Calculated properties

Tl3Cl2Br (P-6m2, no. 187) was studied in GLLB-SC, where its theoretical lowest direct band-gap energy E_dir equals 4.062 eV.
Within PET-OMat-S (machine-learned potential), β-MoNi4 ((001) biaxial strain, ε = +1%) is found to have an energy relative to the unstrained structure of 1.682 meV per atom and a direction-averaged in-plane stress σ_ip (positive for tension) of 2.278 GPa.
Within DFT (LDA), AuInCr4S8 (F-43m, no. 216) (FM ordering) (remark: doubtful: it includes the strain energy of another functional's geometry) is found to have a formation energy per atom of -0.73 eV atom⁻¹.
Within DFT (PBE), Na2Bi2S3Se (Imm2, no. 44) (+0.8% strain applied along the [001] axis) is found to have a longest S bond length in the first coordination shell of 3.258 Å and an average transverse strain of -0.085 %.
Within DFT (PBE), Au2PbPSb (Amm2) (+3% biaxial strain in the (001) plane) is found to have a longest Sb bond length in the first coordination shell of 2.648 Å and a (001) out-of-plane strain of -2.087 %.
Within DFT (PBEsol), Zr2OsCu (P4/mmm, no. 123) (+1.6% strain applied along the [110] axis) (remark: doubtful: the differences between the cells may be largely numerical noise or rounding) is found to have an average DOS within approximately ±0.2 eV of the Fermi level of 0.806 states/eV per atom and a Fermi-surface average of v_F of 3.274 10⁵ m/s.
yttria (P21/m, no. 11) was studied in DFT (PBE), where its direction-averaged hole mass m_h (harmonic mean) equals 1.201 mₑ.
Within DFT (PBEsol), GST124 (R-3m, no. 166) is found to have a lattice constant a of 4.247 Å, a cell parameter along the c axis of 38.81 Å, a density of 6.793 g/cm3, a ⟨d_NN⟩ of 2.982 Å, a shortest bond length from Te to its first coordination sphere of 2.933 Å and a longest Te bond length in the first coordination shell of 3.244 Å. Measurements on it find a = 4.25, c = 41 Å (trigonal) and a density of 6.467 g/cm³ (stable, layered, calculated from lattice parameters).